At the RPBE level, MeSH adsorbed on TiN(111), with a full layer of O in the places of the next N (coverage 1.08 per nm², intact) (remark: the slab relaxes otherwise than in r2SCAN+rVV10; an idealized termination) shows a shortest bond from adsorbate S to surface Ti of 2.59 Å.